Simulation summary

We ran r²SCAN+rVV10 on Tl2Pa3Se8 (space group C2/m) and found that its mean Bader charge (Tl) is 0.63 e, its mean Bader charge (Pa) is 2.14 e and its mean Bader charge (Se) is -0.96 e.
When Cr2CoIr (space group Pmm2) is calculated with r²SCAN, the mean Bader charge (Cr) is 0.75 e, the mean Bader charge (Co) is -0.30 e and the mean Bader charge (Ir) is -1.20 e.
We ran r²SCAN on Ag2FeLa5 (space group Pbam) and found that its mean Bader charge (La) is 0.94 e, its mean Bader charge (Fe) is -1.68 e and its mean Bader charge (Ag) is -1.52 e.
We ran r²SCAN+U on FeNa4O6Pt (space group C2) and found that its mean Bader charge (Na) is 0.86 e, its mean Bader charge (Fe) is 1.89 e, its mean Bader charge (Pt) is 1.66 e and its mean Bader charge (O) is -1.17 e.
When CaIr2La4 (space group Ima2) is calculated with r²SCAN, the mean Bader charge (Ca) is 1.01 e, the mean Bader charge (La) is 0.86 e and the mean Bader charge (Ir) is -2.22 e.
We ran r²SCAN on Cu3MnNi12 (space group P4/mmm) and found that its mean Bader charge (Mn) is 0.70 e, its mean Bader charge (Ni) is -0.07 e and its mean Bader charge (Cu) is 0.04 e.
We ran r²SCAN on Ag3Ba2Ga4In (space group P-4m2) and found that its mean Bader charge (Ba) is 1.26 e, its mean Bader charge (Ag) is -0.60 e, its mean Bader charge (In) is -0.08 e and its mean Bader charge (Ga) is -0.16 e.
We ran r²SCAN+rVV10 on CH6MnN10 (space group P21/c) and found that its mean Bader charge (Mn) is 1.56 e, its mean Bader charge (C) is 0.27 e, its mean Bader charge (N) is -0.35 e and its mean Bader charge (H) is 0.29 e.
When C3LaScW2 (space group Cm) is calculated with r²SCAN, the mean Bader charge (La) is 1.44 e, the mean Bader charge (Sc) is 1.69 e, the mean Bader charge (W) is 1.06 e and the mean Bader charge (C) is -1.75 e.
When Sc3AlSi2 (space group Immm) is calculated with r²SCAN, the mean Bader charge (Sc) is 1.45 e, the mean Bader charge (Al) is 0.29 e and the mean Bader charge (Si) is -2.32 e.
When AuSb3Zr5 (space group P63/mcm) is calculated with r²SCAN, the mean Bader charge (Zr) is 1.21 e, the mean Bader charge (Au) is -1.39 e and the mean Bader charge (Sb) is -1.55 e.
We ran r²SCAN+rVV10 on GeKSe3 (space group P-1) and found that its mean Bader charge (K) is 0.83 e, its mean Bader charge (Ge) is 1.02 e and its mean Bader charge (Se) is -0.62 e.